| compound | space group | theory | remark | computed band gap [eV] | experimental value |
|---|---|---|---|---|---|
| monoclinic RbPbTaO4 | P21/m, monoclinic | HSE06 | - | 4.70 | - |
| orthorhombic YHf4N6 | Cmcm, orthorhombic | HSE06 | - | 0.00 | - |
| monoclinic Ru2GeP | P21/c, monoclinic | r²SCAN | - | 0.00 | - |
| tetragonal SrNiCmO4 | I4mm, tetragonal | HSE06 | - | 0.00 | - |
| monoclinic GeO2 (germanium(IV) oxide) | C2/c, monoclinic | HSE06 | - | 5.55 | GeO2 (rutile, P42/mnm): band gap 4.68 eV |
| triclinic C11H16N3O8P | P-1, triclinic | HSE06 | - | 2.97 | - |
| monoclinic FrH2 | C2/m, monoclinic | HSE06 | - | 3.20 | - |
| monoclinic La4Te3S4 | C2/m, monoclinic | HSE06 | - | 2.43 | - |
| rhombohedral Bi2MgFeO6 | R3, rhombohedral | HSE06 | - | 1.05 | - |
| rhombohedral Co2Sn3Se3 | R-3, rhombohedral | r²SCAN | - | 0.65 | - |
| SrCaSmBiO6 | P-1 | HSE06 | 4f levels left out | 3.63 | - |
| trigonal RbY(SeO4)2 | P-3, trigonal | HSE06 | - | 6.21 | - |